Computed values

OH-terminated amorphous SiO2 (4.1 OH nm⁻²), methoxo(methyl)bis(methylcyclopentadienyl)hafnium adsorbed on a full inhibitor layer of trimethoxy(propyl)silane (bound by Si(nPr)(OMe)3 + H* → SiC5H13O2* + CH4O; 2.8 per nm²), less one molecule per cell,, 1.45 nm² cell, gas at 10 Pa; transition-state theory on HSE06-D3(BJ)//r2SCAN+rVV10 (remark: not checked against measurements; one patch of a glass that a learned potential made; the slab has a lower form; with estimated vibrations); base-10 logarithm of the equilibrium fractional coverage of the intact adsorbate at 250 °C, without reactions -7.1